First-principles data

At the PET-MAD-S 1.6+D3(BJ) (machine-learned potential) level, ordered WS1.75Te0.25 (space group No. 8) shows a shear modulus (Hill average) of 34.50 GPa, a Young's modulus (Hill average) of 85.19 GPa and a Poisson's ratio (Hill average) of 0.234.

At the PET-OMat-S (machine-learned potential) level, fcc Pd(111) (thickness t = 15.9 Å) shows a surface energy of 1.3 J/m². Measurements on Pd (fcc, Fm-3m) find a mean surface energy of 2.1 J/m².

At the WC level, VCo2Sn (space group Fm-3m) shows a calculated band gap of 0.0 eV.

At the r²SCAN level, neutral antisite Cl on the Br sublattice in ordered CsCl0.5Br0.5 (space group No. 123) (32-atom supercell) shows a mean outward shift of the defect site's first shell of neighbours of -0.044 Å and a largest shift of a host atom of 0.045 Å.

At the DFT-LDA level, O at the Cl position (3-fold site) in cotunnite-type SnCl2 (1 of 16 replaced) shows a net spin moment of the cell of 1 μB and a largest spin moment on one atom of 0.317 μB.

According to r²SCAN, Pb3SSe2(010) (space group No. 71) (thickness t = 6.0 Å) has a surface energy of 0.2 J/m².

According to RPBE, ordered MgS0.5Se0.5(11-20) (space group No. 166) (thickness t = 3.8 Å) has an electron affinity of 3.2 eV.

At the GGA-PBEsol level, Co2FeMn (space group No. 71) (remark: doubtful: it includes the strain energy of another functional's geometry) shows a formation energy of 0.1 eV per atom.

At the r2SCAN+rVV10 level, SnO2 (space group No. 154) (remark: doubtful: it includes the strain energy of another functional's geometry) shows a formation energy of -1.5 eV per atom. Experiment gives SnO2 (tetragonal, P42/mnm) a formation enthalpy of -577.6 kJ/mol (298.15 K).

According to GGA-PBE, AuMg5(10-10) (space group No. 155) (thickness t = 6.2 Å) (remark: doubtful) has a density of states within about 0.2 eV of the Fermi level of 0.396 states/eV per atom.

At the DFT-LDA level, Ni2CoSi6(100) (space group No. 71) (thickness t = 3.8 Å) shows a work function of 4.9 eV.

According to MS2, the (11-20) surface of Ta2CAl (space group R-3m) (7.7 Å film) (remark: doubtful: it includes the strain energy of another functional's geometry) has a surface energy of 2.8 J/m².